Relaxed structures from a DFT study of these cases:
- a Si dangling bond (backed by two O and one Si) with Al in place of the Si near the interface of SiO2 on Si0.75Ge0.25(110) strained to Si
- a Si dangling bond (backed by two O and one Si) near the interface of SiO2 on Si0.75Ge0.25(110) strained to Si

They can include metastable forms and reference structures, such as a clean host or a free molecule. Learned potentials proposed many of the starting structures, and made any amorphous part.

A periodic cell (AlGe24H5O73Si127), relaxed in r2SCAN:
230
Lattice="10.8886 0 0 0 11.5491 0 -0.1192 0.8476 31.2664" pbc="T T T"
Si 1.506 4.099 0.535
Si 1.494 0.328 0.611
Si 7.932 2.161 0.63
Si 7.967 6.08 0.629
Si 1.463 7.905 0.643
Si 2.858 6.039 0.68
Si 2.725 9.886 0.7
Si 6.628 0.217 0.843
Si 2.899 2.207 0.766
Si 6.683 4.136 0.831
Si 6.716 8.039 0.842
Si 8.077 9.941 0.798
Si 0.015 4.119 2.447
Si 0.002 0.304 2.498
Si 9.491 2.201 2.453
Si 9.493 6.024 2.462
Ge 0.012 7.952 2.562
Si 9.536 9.926 2.617
Si 4.024 6.049 2.712
Si 3.984 9.906 2.69
Si 5.343 0.249 2.775
Si 4.041 2.183 2.783
Ge 5.399 4.124 2.804
Ge 5.392 7.997 2.79
Si 1.231 0.269 4.538
Si 8.154 2.192 4.462
Si 1.278 4.157 4.484
Si 8.193 6.042 4.49
Si 6.777 0.288 4.612
Ge 2.606 2.198 4.64
Si 2.66 6.045 4.601
Si 1.29 7.942 4.603
Ge 2.637 9.9 4.631
Ge 8.177 9.903 4.598
Si 6.849 4.127 4.655
Si 6.817 7.944 4.669
Si 10.841 0.242 6.506
Ge 9.456 2.166 6.478
Ge 10.858 4.147 6.489
Si 4.07 6.039 6.503
Si 9.485 6.084 6.463
Si 10.851 7.976 6.542
Si 5.447 0.254 6.555
Ge 4.064 2.204 6.589
Si 5.459 4.14 6.552
Si 5.423 7.968 6.568
Si 4.07 9.895 6.56
Si 9.501 9.887 6.578
Ge 8.11 6.056 8.422
Ge 1.331 0.262 8.471
Si 6.776 0.261 8.487
Si 2.688 2.215 8.53
Si 8.112 2.184 8.466
Si 1.321 4.102 8.477
Si 6.76 4.096 8.492
Ge 2.704 6.045 8.471
Si 1.324 7.99 8.469
Si 6.735 8 8.525
Si 2.724 9.869 8.498
Si 8.132 9.893 8.496
Si 9.473 2.18 10.394
Si -0.027 4.079 10.407
Si 4.06 6.078 10.431
Ge 9.526 6.054 10.399
Si 0 8.012 10.421
Si 9.497 9.894 10.415
Ge 5.389 11.809 10.442
Si 10.839 11.813 10.44
Si 3.994 2.195 10.468
Ge 5.401 4.117 10.459
Si 5.413 7.98 10.481
Si 4.019 9.857 10.47
Si 8.117 2.184 12.323
Si 2.661 2.179 12.4
Si 1.299 4.092 12.353
Si 6.764 4.085 12.416
Ge 8.116 6.044 12.387
Ge 2.658 6.056 12.353
Si 1.289 8.012 12.393
Si 6.727 7.985 12.44
Si 2.688 9.892 12.42
Ge 8.145 9.892 12.39
Si 1.323 11.798 12.368
Si 6.758 11.826 12.399
Si 4.038 2.161 14.312
Ge 9.492 2.207 14.264
Si -0.014 4.141 14.3
Si 5.406 4.064 14.337
Ge 4.083 6.058 14.333
Si 9.507 6.053 14.314
Si -0.052 7.972 14.333
Si 5.399 11.813 14.319
Si 5.411 8.024 14.404
Si 4.012 9.91 14.393
Si 9.462 9.858 14.385
Ge -0.006 11.774 14.362
Si 1.44 4.085 16.154
Ge 8.066 6.04 16.218
Si 2.764 2.156 16.276
Ge 8.156 2.18 16.278
Si 6.708 4.089 16.283
Si 2.71 6.023 16.265
Ge 1.292 7.964 16.324
Si 8.062 9.898 16.285
Si 6.721 11.805 16.259
Si 6.67 8.006 16.408
Si 2.689 9.918 16.384
Si 1.328 11.842 16.357
Si 0.176 4.152 18.073
Si 9.526 5.924 18.065
Si 4.098 2.172 18.236
Si 9.621 2.315 18.18
Si 3.988 5.984 18.226
Si 10.66 7.965 18.207
Si 9.407 9.957 18.194
Si 5.426 11.781 18.226
Si 5.416 4.112 18.265
Si -0.06 11.817 18.292
Si 5.253 7.94 18.387
Si 3.953 9.969 18.412
H 3.171 2.149 19.406
O 8.599 2.764 19.398
O 8.595 5.521 19.373
O 1.053 4.21 19.486
O 6.449 11.717 19.52
O 6.371 4.134 19.62
O 3.002 5.996 19.554
O 8.522 10.051 19.593
O 0.822 11.642 19.673
O 6.087 7.682 19.81
O 3.04 10.24 19.777
Si 7.954 4.147 19.953
Al 0.734 7.864 20.393
Si 1.896 5.208 20.455
Si 7.427 10.853 20.469
Si 1.722 10.699 20.643
O 0.98 6.35 21.119
O 0.987 9.355 21.147
Si 6.099 8.204 21.336
O 6.629 9.734 21.325
O 8.283 4.152 21.511
O 8.102 11.898 21.498
O 2.616 4.347 21.6
O 4.616 8.223 22.003
O 1.996 11.556 21.976
O 6.986 7.236 22.307
O 5.061 4.015 22.592
O 3.291 2.064 22.717
Si 3.479 3.669 22.755
Si 8.783 4.649 22.944
Si 7.786 0.861 23
O 6.708 2.052 23.045
O 9.214 6.222 22.984
Si 2.173 1.016 23.22
O 10.04 3.779 23.437
Si 8.109 7.301 23.493
Si 6.174 3.449 23.639
Si 4.461 8.357 23.614
O 9.167 1.293 23.691
O 0.826 1.798 23.671
O 8.438 8.893 23.656
O 7.113 11.209 23.813
O 7.455 4.414 23.864
O 3.21 9.288 23.982
Si 10.288 2.349 24.162
O 4.168 6.883 24.232
O 5.834 8.982 24.223
H 0.4 9.579 24.157
O 3.019 4.112 24.254
Si 7.255 9.742 24.42
O 2.682 11.752 24.522
O 7.834 6.872 25.047
O 0.802 9.892 24.97
Si 2.384 10.234 25.007
O 5.406 3.304 25.069
Si 3.948 3.83 25.565
O 10.133 2.564 25.767
Si 3.642 6.714 25.763
O 2.04 6.963 25.848
O 7.585 9.922 25.991
O 10.298 7.152 26.112
O 9.06 4.896 26.334
O 4.049 5.255 26.334
Si 8.82 6.494 26.285
O 3.282 2.705 26.499
O 2.862 10.02 26.539
H 6.679 12.265 26.489
O 4.402 7.868 26.59
Si 9.471 3.457 26.947
Si 0.819 7.062 26.902
Si 6.77 10.902 27.012
O 5.305 10.297 27.225
Si 4.077 9.282 27.309
O 8.143 2.803 27.619
O 8.142 7.059 27.635
O 1.387 1.327 27.775
Si 2.664 2.301 27.927
O 0.89 5.783 27.872
O 1.022 8.321 27.882
O 10.49 3.603 28.199
O 7.488 10.904 28.46
O 9.878 12.05 28.545
O 2.19 3.65 28.695
O 9.691 9.448 28.709
O 3.751 1.503 28.827
Si 0.807 4.487 28.804
O 7.4 4.961 28.92
O 3.848 8.878 28.862
Si 0.554 12.143 28.948
Si 7.467 3.361 28.984
Si 7.436 6.56 28.992
Si 0.368 9.199 29.047
O 5.941 2.854 29.071
O 5.926 7.147 29.087
O 1.124 10.633 29.119
Si 8.948 10.834 29.096
Si 4.807 2.076 29.907
Si 4.769 7.985 29.858
O 8.316 2.915 30.305
O 8.325 6.991 30.292
O 0.678 1.351 30.379
O 0.562 4.879 30.356
O 0.486 8.528 30.512
O 3.792 6.972 30.664
O 8.88 10.925 30.704
O 5.52 0.912 30.774
H 3.557 10.751 30.831
O 4 3.058 30.909
O 5.514 9.005 30.865
H 5.59 5.029 30.981

A periodic cell (AlGe24H5O73Si127, charge +2), relaxed in r2SCAN:
230
Lattice="10.8886 0 0 0 11.5491 0 -0.1192 0.8476 31.2664" pbc="T T T"
Si 1.511 4.089 0.524
Si 1.501 0.322 0.592
Si 7.943 2.153 0.612
Si 7.977 6.075 0.621
Si 1.469 7.898 0.636
Si 2.871 6.026 0.668
Si 2.735 9.876 0.686
Si 6.63 0.215 0.835
Si 2.913 2.197 0.753
Si 6.69 4.133 0.82
Si 6.718 8.039 0.833
Si 8.087 9.938 0.786
Si 9.496 2.198 2.442
Si 0.027 4.108 2.439
Si 0.015 0.292 2.489
Si 9.499 6.022 2.459
Ge 0.024 7.941 2.56
Si 9.541 9.923 2.61
Si 4.03 6.048 2.706
Si 3.984 9.905 2.682
Si 5.352 0.237 2.772
Si 4.045 2.182 2.777
Ge 5.414 4.111 2.796
Ge 5.405 7.986 2.79
Si 8.163 2.179 4.447
Si 1.235 0.269 4.529
Si 1.281 4.158 4.474
Si 8.205 6.03 4.483
Si 6.779 0.286 4.609
Ge 2.618 2.184 4.639
Si 2.673 6.034 4.595
Si 1.294 7.941 4.601
Ge 2.651 9.885 4.631
Ge 8.19 9.891 4.592
Si 6.852 4.127 4.656
Si 6.82 7.945 4.673
Si 10.853 0.225 6.503
Ge 9.457 2.167 6.47
Ge -0.018 4.13 6.484
Si 4.071 6.039 6.506
Si 9.488 6.085 6.461
Si -0.025 7.962 6.544
Si 5.457 0.241 6.555
Ge 4.066 2.203 6.59
Si 5.467 4.129 6.552
Si 5.434 7.955 6.575
Si 4.072 9.895 6.566
Si 9.502 9.885 6.579
Ge 8.123 6.041 8.421
Ge 1.326 0.266 8.476
Si 6.777 0.262 8.49
Si 2.698 2.202 8.534
Si 8.126 2.171 8.466
Si 1.32 4.104 8.48
Si 6.763 4.096 8.494
Ge 2.713 6.033 8.474
Si 1.321 7.992 8.481
Si 6.738 8.002 8.534
Si 2.73 9.858 8.505
Si 8.143 9.881 8.503
Si 9.473 2.181 10.4
Si -0.019 4.066 10.413
Si 4.06 6.08 10.439
Ge 9.524 6.055 10.41
Si 0.006 8 10.435
Si 9.494 9.895 10.432
Si 3.995 2.196 10.478
Ge 5.411 4.103 10.465
Si 5.422 7.969 10.491
Si 4.013 9.861 10.482
Ge 5.4 11.795 10.451
Si 10.847 11.801 10.453
Si 8.121 2.176 12.332
Si 2.669 2.168 12.414
Si 1.3 4.094 12.361
Si 6.76 4.088 12.431
Ge 2.668 6.045 12.365
Ge 8.12 6.035 12.395
Si 1.289 8.011 12.411
Si 2.693 9.882 12.438
Ge 8.148 9.884 12.408
Si 1.321 11.8 12.384
Si 6.753 11.832 12.416
Si 6.724 7.989 12.456
Si 4.034 2.162 14.332
Ge 9.486 2.212 14.277
Si -0.01 4.134 14.308
Si 9.502 6.055 14.327
Si -0.047 7.964 14.348
Si 5.401 11.804 14.339
Si 5.408 4.055 14.355
Ge 4.081 6.059 14.352
Si 5.418 8.016 14.424
Si 4.009 9.909 14.414
Si 9.46 9.86 14.407
Ge -0.003 11.769 14.38
Si 1.434 4.086 16.166
Ge 8.065 6.033 16.227
Si 2.764 2.152 16.297
Ge 8.158 2.176 16.291
Si 6.701 4.09 16.303
Si 2.707 6.018 16.279
Si 8.069 9.89 16.307
Si 6.723 11.806 16.273
Ge 1.284 7.966 16.35
Si 6.669 8.006 16.431
Si 2.688 9.914 16.399
Si 1.323 11.844 16.374
Si 0.174 4.147 18.093
Si 9.522 5.924 18.081
Si 9.615 2.314 18.199
Si 3.979 5.985 18.247
Si 10.658 7.957 18.232
Si 9.408 9.954 18.225
Si 5.433 11.779 18.242
Si 4.095 2.167 18.258
Si 5.41 4.109 18.293
Si -0.058 11.816 18.318
Si 5.249 7.938 18.411
Si 3.954 9.971 18.426
H 3.161 2.13 19.421
O 8.578 2.765 19.394
O 8.577 5.519 19.369
O 1.059 4.205 19.49
O 6.462 11.715 19.52
O 6.362 4.137 19.64
O 2.985 6.002 19.561
O 8.516 10.041 19.608
O 0.84 11.659 19.679
O 6.073 7.685 19.828
O 3.047 10.252 19.778
Si 7.947 4.147 19.973
Al 0.722 7.859 20.432
Si 1.893 5.202 20.475
Si 7.425 10.852 20.492
Si 1.734 10.709 20.658
O 0.964 6.335 21.131
O 0.991 9.365 21.128
O 6.613 9.737 21.333
Si 6.079 8.208 21.36
O 8.306 4.153 21.517
O 8.104 11.902 21.504
O 2.627 4.342 21.604
O 4.591 8.237 22.012
O 2.029 11.565 21.977
O 6.962 7.236 22.324
O 5.069 4.029 22.6
O 3.309 2.067 22.73
Si 3.49 3.671 22.767
Si 7.791 0.873 23.008
O 6.712 2.063 23.038
Si 8.795 4.657 22.956
O 9.207 6.237 22.981
Si 2.186 1.02 23.23
O 10.058 3.799 23.45
Si 8.097 7.306 23.501
Si 6.182 3.457 23.644
Si 4.434 8.37 23.626
O 9.172 1.317 23.687
O 0.84 1.811 23.66
O 8.411 8.897 23.667
O 7.115 11.226 23.824
O 7.466 4.419 23.87
O 3.163 9.268 24.004
Si 10.304 2.357 24.157
O 4.17 6.888 24.241
O 5.803 9.014 24.225
O 3.024 4.119 24.262
Si 7.234 9.756 24.425
O 2.691 11.764 24.539
H 0.336 9.22 24.81
O 0.758 10.078 24.885
Si 2.358 10.252 25.013
O 5.415 3.312 25.076
O 7.842 6.87 25.058
Si 3.957 3.835 25.569
O 10.154 2.565 25.766
Si 3.654 6.717 25.772
O 2.048 6.972 25.866
O 7.559 9.924 26.001
O 10.318 7.176 26.111
O 9.1 4.907 26.345
O 4.051 5.257 26.347
Si 8.839 6.499 26.283
H 6.663 0.726 26.502
O 3.293 2.709 26.507
O 2.847 10.001 26.543
O 4.415 7.868 26.604
Si 9.487 3.454 26.939
Si 0.831 7.043 26.922
Si 6.752 10.911 27.019
Si 4.071 9.282 27.31
O 5.287 10.312 27.255
O 8.147 2.813 27.605
O 8.169 7.059 27.642
O 1.4 1.311 27.774
Si 2.673 2.292 27.924
O 0.888 5.761 27.881
O 1.02 8.304 27.903
O 10.492 3.577 28.209
O 7.482 10.909 28.467
O 9.882 12.046 28.537
O 2.193 3.629 28.716
O 9.687 9.443 28.718
O 3.757 1.494 28.833
Si 0.809 4.461 28.806
O 7.411 4.963 28.943
O 3.841 8.87 28.868
Si 0.558 12.134 28.938
Si 7.479 3.363 28.971
Si 7.45 6.563 28.987
O 5.956 2.85 29.077
O 5.941 7.15 29.092
Si 0.363 9.192 29.054
O 1.122 10.624 29.14
Si 8.946 10.836 29.085
Si 4.773 7.98 29.847
Si 4.819 2.068 29.898
O 8.328 2.91 30.298
O 8.335 7 30.296
O 0.677 1.344 30.375
O 0.56 4.862 30.362
O 0.478 8.517 30.525
O 3.806 6.96 30.664
O 8.886 10.936 30.701
O 5.524 0.902 30.775
H 3.578 10.749 30.828
O 4.024 3.051 30.916
O 5.508 8.995 30.874
H 5.587 5.02 30.98

A periodic cell (AlGe24H5O73Si127), relaxed in r2SCAN:
230
Lattice="10.8886 0 0 0 11.5491 0 -0.1192 0.8476 31.2664" pbc="T T T"
Si 1.51 4.098 0.537
Si 1.495 0.328 0.608
Si 7.935 2.164 0.624
Si 7.97 6.082 0.629
Si 1.464 7.906 0.648
Si 2.861 6.04 0.675
Si 2.727 9.887 0.698
Si 6.632 0.219 0.839
Si 2.902 2.206 0.763
Si 6.685 4.138 0.828
Si 6.717 8.041 0.84
Si 8.079 9.943 0.796
Si 9.492 2.204 2.449
Si 0.017 4.121 2.447
Si 0.003 0.306 2.496
Si 9.495 6.026 2.461
Ge 0.014 7.953 2.564
Si 9.538 9.927 2.615
Si 4.025 6.051 2.709
Si 3.986 9.909 2.688
Si 5.346 0.251 2.771
Si 4.044 2.184 2.78
Ge 5.4 4.126 2.801
Ge 5.393 7.999 2.788
Si 1.232 0.272 4.535
Si 8.155 2.195 4.458
Si 1.279 4.16 4.483
Si 8.194 6.044 4.489
Si 6.778 0.291 4.609
Ge 2.608 2.2 4.638
Si 2.661 6.048 4.598
Si 1.293 7.945 4.604
Ge 2.638 9.903 4.629
Ge 8.178 9.905 4.595
Si 6.849 4.13 4.652
Si 6.818 7.947 4.667
Si 10.841 0.245 6.503
Ge 9.456 2.17 6.474
Si 5.46 4.143 6.549
Ge 10.859 4.15 6.487
Si 4.071 6.042 6.501
Si 9.486 6.087 6.462
Si 10.852 7.98 6.541
Si 5.448 0.258 6.551
Ge 4.065 2.207 6.586
Si 5.424 7.971 6.566
Si 4.071 9.899 6.557
Si 9.501 9.89 6.576
Ge 8.11 6.06 8.419
Ge 1.331 0.266 8.468
Si 6.777 0.264 8.483
Si 2.688 2.219 8.528
Si 8.113 2.188 8.463
Si 1.321 4.105 8.475
Si 6.76 4.099 8.489
Ge 2.705 6.048 8.469
Si 1.325 7.994 8.467
Si 6.735 8.004 8.523
Si 2.725 9.873 8.495
Si 8.132 9.897 8.494
Si 9.474 2.184 10.391
Si -0.027 4.083 10.404
Si 4.061 6.081 10.428
Ge 9.526 6.058 10.397
Si 0 8.015 10.418
Si 9.497 9.897 10.413
Ge 5.39 11.812 10.439
Si 10.84 11.816 10.437
Si 3.995 2.198 10.465
Ge 5.401 4.12 10.456
Si 5.414 7.984 10.478
Si 4.019 9.86 10.467
Si 8.117 2.187 12.32
Si 1.3 4.096 12.349
Si 2.661 2.182 12.397
Si 6.764 4.088 12.413
Ge 8.116 6.047 12.385
Ge 2.659 6.059 12.351
Si 1.29 8.015 12.39
Si 6.727 7.988 12.438
Si 2.689 9.895 12.416
Ge 8.145 9.895 12.388
Si 1.324 11.801 12.365
Si 6.759 11.829 12.395
Si 4.038 2.163 14.308
Ge 9.494 2.211 14.259
Si -0.012 4.144 14.295
Si 5.405 4.066 14.334
Ge 4.083 6.061 14.331
Si 9.508 6.056 14.31
Si -0.051 7.974 14.33
Si 5.4 11.816 14.315
Si 5.412 8.027 14.403
Si 4.013 9.913 14.389
Si 9.464 9.859 14.383
Ge -0.006 11.777 14.358
Si 1.44 4.086 16.149
Ge 8.065 6.041 16.213
Si 2.764 2.156 16.272
Ge 8.159 2.184 16.273
Si 6.708 4.09 16.279
Si 2.709 6.025 16.262
Ge 1.291 7.965 16.321
Si 8.066 9.899 16.284
Si 6.727 11.809 16.252
Si 6.672 8.008 16.407
Si 2.689 9.919 16.378
Si 1.327 11.844 16.353
Si 0.176 4.152 18.068
Si 9.525 5.923 18.06
Si 4.101 2.171 18.231
Si 9.622 2.315 18.176
Si 3.987 5.984 18.224
Si 10.658 7.963 18.204
Si 9.408 9.957 18.195
Si 5.434 11.783 18.216
Si 5.416 4.113 18.262
Si -0.056 11.818 18.291
Si 5.251 7.941 18.385
Si 3.96 9.975 18.4
H 3.176 2.144 19.403
O 8.6 2.763 19.394
O 8.595 5.519 19.369
O 1.055 4.209 19.479
O 6.45 11.714 19.514
O 6.371 4.132 19.616
O 3.002 5.996 19.553
O 8.522 10.049 19.593
O 0.833 11.652 19.666
O 6.071 7.683 19.816
O 3.06 10.264 19.766
Si 7.953 4.145 19.949
Al 0.734 7.862 20.388
Si 1.894 5.207 20.451
Si 7.425 10.852 20.468
Si 1.738 10.707 20.633
O 0.976 6.347 21.114
O 1.012 9.356 21.115
Si 6.082 8.209 21.34
O 6.625 9.734 21.325
O 8.281 4.15 21.508
O 8.096 11.901 21.495
O 2.611 4.346 21.598
O 4.597 8.242 22.005
O 2.016 11.564 21.963
O 6.958 7.236 22.317
O 5.055 4.025 22.592
O 3.292 2.069 22.726
Si 3.473 3.673 22.755
Si 8.779 4.651 22.94
Si 7.778 0.868 22.995
O 6.695 2.056 23.036
O 9.199 6.228 22.976
Si 2.169 1.015 23.214
O 10.041 3.791 23.438
Si 8.092 7.302 23.492
Si 6.168 3.453 23.635
Si 4.438 8.368 23.616
O 9.153 1.313 23.688
O 0.822 1.803 23.655
O 8.413 8.893 23.659
O 7.104 11.219 23.812
O 7.453 4.414 23.863
O 3.171 9.273 23.997
Si 10.287 2.354 24.153
O 4.16 6.888 24.232
O 5.806 9.004 24.226
O 3.012 4.121 24.253
Si 7.235 9.751 24.416
O 2.678 11.763 24.526
H 0.341 9.204 24.825
O 0.76 10.065 24.875
Si 2.36 10.251 25.005
O 5.401 3.311 25.067
O 7.838 6.87 25.051
Si 3.942 3.833 25.561
O 10.139 2.569 25.761
Si 3.642 6.719 25.763
O 2.037 6.977 25.859
O 7.571 9.925 25.988
O 10.311 7.181 26.108
O 9.095 4.91 26.34
O 4.038 5.258 26.335
Si 8.83 6.503 26.284
H 6.672 0.723 26.489
O 3.279 2.709 26.498
O 2.85 10.005 26.534
O 4.407 7.868 26.593
Si 9.479 3.457 26.942
Si 0.823 7.048 26.923
Si 6.761 10.909 27.01
O 5.293 10.309 27.224
Si 4.074 9.283 27.305
O 8.14 2.816 27.607
O 8.158 7.065 27.638
O 1.391 1.32 27.773
Si 2.667 2.296 27.924
O 0.88 5.763 27.873
O 1.018 8.31 27.898
O 10.49 3.585 28.204
O 7.485 10.906 28.456
O 9.878 12.05 28.54
O 2.191 3.641 28.7
O 9.689 9.449 28.704
O 3.757 1.5 28.822
Si 0.805 4.468 28.812
O 7.401 4.968 28.913
O 3.848 8.878 28.86
Si 0.554 12.142 28.947
Si 7.467 3.368 28.976
Si 7.442 6.566 28.991
O 5.942 2.859 29.065
O 5.932 7.156 29.082
Si 0.362 9.199 29.057
O 1.122 10.631 29.121
Si 8.945 10.836 29.091
Si 4.812 2.077 29.902
Si 4.772 7.988 29.855
O 8.317 2.92 30.297
O 8.33 6.993 30.292
O 0.678 1.351 30.376
O 0.56 4.872 30.36
O 0.475 8.531 30.523
O 3.796 6.973 30.66
O 8.88 10.924 30.7
O 5.526 0.914 30.768
H 3.558 10.751 30.829
O 4.003 3.057 30.905
O 5.516 9.008 30.863
H 5.594 5.032 30.975

A periodic cell (AlGe24H5O73Si127), relaxed in HSE06:
230
Lattice="10.8886 0 0 0 11.5491 0 -0.1192 0.8476 31.2664" pbc="T T T"
Si 1.508 4.094 0.549
Si 1.501 0.325 0.639
Si 7.966 6.081 0.641
Si 7.933 2.166 0.655
Si 2.858 6.038 0.689
Si 1.467 7.905 0.658
Si 2.729 9.884 0.727
Si 2.902 2.207 0.788
Si 8.065 9.944 0.808
Si 6.624 0.224 0.863
Si 6.684 4.138 0.851
Si 6.712 8.037 0.855
Si -0.001 0.304 2.513
Si 9.492 2.203 2.471
Si 0.013 4.121 2.457
Si 9.491 6.023 2.472
Ge 0.009 7.952 2.572
Si 9.534 9.928 2.621
Si 4.021 6.049 2.722
Si 3.986 9.908 2.712
Si 5.342 0.25 2.792
Si 4.047 2.183 2.799
Ge 5.401 4.127 2.823
Ge 5.389 7.996 2.805
Si 1.227 0.269 4.548
Si 8.153 2.193 4.472
Si 1.276 4.161 4.489
Si 8.196 6.043 4.498
Si 6.778 0.29 4.623
Ge 2.602 2.199 4.649
Si 2.659 6.047 4.608
Si 1.29 7.942 4.613
Ge 2.635 9.902 4.647
Ge 8.178 9.904 4.603
Si 6.854 4.13 4.67
Si 6.819 7.943 4.68
Si 10.839 0.241 6.513
Ge 9.456 2.166 6.484
Ge 10.858 4.149 6.494
Si 4.072 6.04 6.505
Si 9.487 6.088 6.467
Si 10.851 7.978 6.548
Si 5.448 0.255 6.562
Ge 4.066 2.206 6.594
Si 5.46 4.143 6.559
Si 5.424 7.969 6.574
Si 4.074 9.896 6.569
Si 9.501 9.886 6.583
Ge 8.108 6.059 8.421
Ge 1.333 0.262 8.473
Si 6.778 0.262 8.489
Si 2.688 2.218 8.533
Si 8.111 2.185 8.469
Si 1.322 4.103 8.479
Si 6.76 4.097 8.495
Ge 2.704 6.047 8.471
Si 1.325 7.994 8.469
Si 6.734 8.004 8.528
Si 2.727 9.869 8.502
Si 8.131 9.895 8.497
Si 9.474 2.182 10.392
Si -0.027 4.078 10.405
Si 4.062 6.082 10.429
Ge 9.53 6.057 10.395
Si 0.002 8.017 10.416
Si 9.497 9.896 10.411
Ge 5.388 11.809 10.442
Si 10.838 11.814 10.438
Si 3.992 2.196 10.467
Ge 5.399 4.118 10.458
Si 5.414 7.983 10.481
Si 4.019 9.856 10.471
Si 8.117 2.186 12.316
Si 1.3 4.093 12.347
Ge 2.656 6.06 12.348
Si 2.659 2.179 12.394
Si 6.765 4.085 12.411
Ge 8.117 6.046 12.381
Si 1.288 8.018 12.386
Si 6.727 7.987 12.437
Si 2.689 9.894 12.416
Ge 8.145 9.894 12.385
Si 1.325 11.798 12.36
Si 6.759 11.83 12.396
Si 4.039 2.161 14.298
Ge 9.495 2.209 14.254
Si -0.011 4.144 14.291
Si 5.404 4.064 14.323
Ge 4.085 6.061 14.324
Si 9.512 6.056 14.303
Si -0.05 7.975 14.321
Si 5.399 11.815 14.312
Si 5.412 8.029 14.398
Si 4.013 9.913 14.385
Si 9.463 9.857 14.379
Ge -0.004 11.774 14.352
Si 1.447 4.086 16.139
Ge 8.063 6.044 16.2
Si 6.72 11.805 16.249
Si 2.769 2.158 16.259
Ge 8.156 2.181 16.265
Si 6.709 4.09 16.261
Si 2.712 6.025 16.256
Ge 1.292 7.965 16.31
Si 8.059 9.899 16.272
Si 1.335 11.845 16.341
Si 6.668 8.01 16.402
Si 2.69 9.92 16.37
Si 9.527 5.923 18.044
Si 0.182 4.158 18.056
Si 4.106 2.173 18.213
Si 9.63 2.32 18.16
Si 5.424 4.11 18.239
Si 3.993 5.979 18.214
Si 10.65 7.969 18.184
Si 9.406 9.967 18.176
Si 5.425 11.778 18.215
Si -0.053 11.822 18.269
Si 5.248 7.941 18.381
Si 3.947 9.97 18.398
H 3.179 2.158 19.381
O 8.619 2.766 19.384
O 8.603 5.515 19.351
O 1.054 4.219 19.467
O 3.014 5.978 19.543
O 6.438 11.707 19.511
O 6.385 4.125 19.584
O 8.529 10.076 19.574
O 0.824 11.648 19.648
O 6.072 7.688 19.805
O 3.031 10.243 19.758
Si 7.962 4.143 19.93
Si 1.897 5.21 20.439
Al 0.727 7.868 20.366
Si 7.426 10.856 20.456
Si 1.714 10.702 20.62
O 0.986 6.36 21.09
O 0.976 9.359 21.113
Si 6.106 8.204 21.331
O 6.644 9.727 21.308
O 8.276 4.154 21.488
O 8.089 11.903 21.49
O 2.597 4.353 21.597
O 4.63 8.229 22.009
O 1.969 11.55 21.961
O 6.995 7.241 22.3
O 5.035 3.988 22.578
O 3.244 2.061 22.696
Si 3.452 3.659 22.745
Si 8.759 4.639 22.928
Si 7.768 0.848 22.995
O 6.694 2.04 23.043
O 9.203 6.207 22.978
Si 2.137 1.008 23.205
O 10 3.757 23.432
Si 8.112 7.294 23.492
Si 6.152 3.437 23.623
Si 4.471 8.357 23.617
O 9.139 1.273 23.706
O 0.789 1.781 23.661
O 8.444 8.884 23.655
O 7.422 4.415 23.833
O 7.092 11.189 23.791
O 3.239 9.31 23.981
Si 10.257 2.335 24.163
O 3.006 4.098 24.248
O 4.145 6.891 24.231
O 5.851 8.955 24.231
H 0.419 9.568 24.168
Si 7.261 9.733 24.413
O 2.653 11.755 24.508
O 7.847 6.867 25.046
O 0.827 9.859 24.984
Si 2.398 10.236 25.008
O 5.391 3.294 25.055
Si 3.939 3.823 25.554
O 10.112 2.562 25.767
Si 3.631 6.71 25.761
O 2.032 6.95 25.866
O 7.602 9.935 25.975
O 10.296 7.135 26.139
O 9.043 4.888 26.34
O 4.047 5.249 26.314
Si 8.816 6.485 26.295
O 3.278 2.708 26.501
O 2.895 10.032 26.533
H 6.661 12.261 26.477
O 4.392 7.857 26.593
Si 0.818 7.065 26.924
Si 9.468 3.457 26.954
Si 6.783 10.902 27.002
O 5.335 10.269 27.23
Si 4.094 9.274 27.309
O 8.13 7.048 27.641
O 8.154 2.805 27.651
O 1.404 1.328 27.806
Si 2.674 2.311 27.934
O 0.898 5.806 27.915
O 1.019 8.335 27.885
O 10.505 3.618 28.186
O 7.514 10.919 28.439
O 9.899 12.052 28.574
O 2.197 3.661 28.691
O 9.703 9.456 28.733
O 3.772 1.527 28.829
Si 0.816 4.491 28.814
O 7.411 4.962 28.945
O 3.865 8.874 28.862
Si 7.48 3.366 29.014
Si 7.436 6.558 29.007
Si 0.573 12.141 28.975
O 5.956 2.864 29.107
O 5.925 7.137 29.103
Si 0.378 9.205 29.061
O 1.139 10.633 29.139
Si 8.957 10.841 29.105
Si 4.812 2.09 29.926
Si 4.772 7.98 29.867
O 8.326 2.927 30.336
O 8.319 6.994 30.306
O 0.696 1.341 30.406
O 0.572 4.858 30.371
O 0.503 8.533 30.523
O 3.788 6.979 30.674
O 8.851 10.928 30.709
O 5.513 0.927 30.799
O 3.992 3.062 30.923
O 5.517 8.995 30.876
H 3.564 10.751 30.863
H 5.589 5.026 31.003
